Computed values

hafnia [Pca21], F-H pair (F_O–H_i), charge -1, spin 1/2, on the O site with 3 Hf at a mean 2.10 Å, about C1 symmetry, nucleus: Hf with 6 O at 2.10 to 2.41 Å, 1 F at 2.13 Å and 1 H at 2.19 Å, 3.52 Å from the atom with the most spin
functional: hybrid DFT (HSE06)
remark: this charge is never the stable one; the electron may be partly the host's own
∫(ρ↑ − ρ↓) dV over the atom's Voronoi cell: 0.178 electrons
atomic s spin population ρs (PAW sphere): 0.003 electrons
p-orbital spin population in the atom's PAW sphere: 0.004 electrons
Nd↑ − Nd↓ in the atom's PAW sphere: 0.143 electrons